- ordered MgSe₀.₈S₀.₂ (Immm): r2SCAN+rVV10 Wulff shape elongation 1, flatness of the Wulff polyhedron 1, percentage area of the main crystallographic form in the equilibrium habit 67 %, weighted surface energy of the Wulff shape 0.528 J m⁻², formation energy at a particle size of 5 nm -1.414 eV/atom, equilibrium morphology sphericity 0.81
- Ga₂GeTe (I-42d): r2SCAN+rVV10 mean atomic volume 26 Å³ per atom
- Ta4CN (C2/m): r²SCAN enthalpy of formation -0.8 eV/atom
- BaTaS3 (P63/mmc): r2SCAN+rVV10 shear modulus of elasticity 16 GPa, Young's modulus 45 GPa
- Pd6Ag2S (Fm-3m): HSE volumetric mass density 10.21 g cm⁻³, E_hull (compound itself excluded from the hull) -33 meV/atom
- CdSiN₂ (Pna2₁): DD-r2SCANH with spin-orbit coupling computed energy band gap 3.3 eV
- V₂O₅H₃ (Cm), (010) surface plane: r2SCAN+D4 surface energy γ 1.4 J m⁻²
- In₂TaTi₃ (P4/mmm), (001) surface plane: the study of adsorption in HSE06+D4 (starting from r2SCAN's structures) HSE06-D4 adsorption energy of OH -1.85 eV, Cl adsorption energy (HSE06+D4) -2.95 eV, E_ads(Cl) − E_ads(OH) (HSE06+D4) -1.10 eV
- barium tetratitanate (BaTi₄O₉) (Pmmn), (001) surface plane: r²SCAN H₂ adsorption energy ΔE_ads in the molecular state from r2SCAN -0.09 eV
- Ag₂CaTe₂ (Pnma): r2SCAN+rVV10 net magnetization 0.0 Bohr magnetons per atom
- NiAs-type titanium monoantimonide (P6₃/mmc): r²SCAN computed energy band gap 0.0 eV
- chalcopyrite silver aluminum telluride: r2SCAN+rVV10 energy cost of the most favourable interchange of two atoms of different species 1.33 eV